DFT results

DFT-r2SCAN run on BaCoNiP₂ (space group #119), (100) surface, 3.8 Å thick film finished: work function = 4.5 eV
BEEF-vdW run on CeSi₂ (space group #141), (110) surface, 10.0 Å thick film (remark: doubtful: the average over energy may be far from the value at the Fermi level itself, and can even change the other way) finished: density of states within about 0.2 eV of the Fermi level = 2.251 states/eV per atom
DFT-r2SCAN run on Ti₂ZnAl₃ (space group #194), (101̄0) surface, 13.3 Å thick film finished: surface energy = 1.8 J/m²
HSEsol run on CsAuC₂ (space group #123), (110) surface, 6.7 Å thick film finished: calculated band gap = 3.0 eV
DFT-HSE06 run on L1₂-ordered Pt₃Ag, Y at the Ag position (YAg), doped with 12.5% yttrium finished: density of states within about 0.4 eV of the Fermi level = 0.665 states/eV per atom
DFT-HSE06 run on MgMn2P2O8F2 (space group P-1) finished: lattice constant a = 5.074 Å, lattice constant b = 5.329 Å, lattice constant c = 7.233 Å
WC run on Pt2Ni4Al5Ga (space group Imm2), middle pair (remark: doubtful: it includes the strain energy of another functional's geometry) finished: interaction energy of the pair (negative for attraction) = 0.158 eV
SevenNet-l3i5 (machine-learned potential) run on Ba₂Sr₂Zn (space group #69) finished: volume = 50 Å³ per atom
optPBE-vdW run on Ga₄AlP₃Sb₂ (space group #8), (010) surface, 4.0 Å thick film finished: calculated band gap = 1.6 eV
DFT-r2SCAN run on Ti₆C₅O (space group #12) finished: formation energy = -1.4 eV per atom
SOGGA run on RhCo (space group #164), (101̄0) surface, 6.8 Å thick film (remark: doubtful: it includes the strain energy of another functional's geometry) finished: surface energy = 2.8 J/m²
r²SCAN+SOC run on TiNb₂Al₂ (space group #127), neutral H interstitial (Hᵢ), 30-atom supercell finished: density of states within about 0.4 eV of the Fermi level = 0.639 states/eV per atom
DFT-HSE06 run on BaSrSe2O8 (space group R-3), N substituting for O (4-fold site), 3.12% N finished: calculated gap between filled and empty levels = 2.929 eV, net spin moment of the cell = 1 μB, largest spin moment on one atom = 0.581 μB
r²SCAN+SOC run on MgHf₂C (space group #166) (remark: doubtful: it includes the strain energy of another functional's geometry) finished: formation energy = -0.6 eV per atom
DFT-PBEsol run on NiAgCu₂Al₆ (space group #8), (010) surface, 4.1 Å thick film (remark: doubtful) finished: density of states within about 0.2 eV of the Fermi level = 0.430 states/eV per atom
DFT (LDA) run on RbAgHgSe₂ (space group #12), (010) surface, 6.6 Å thick film finished: electron affinity = 3.1 eV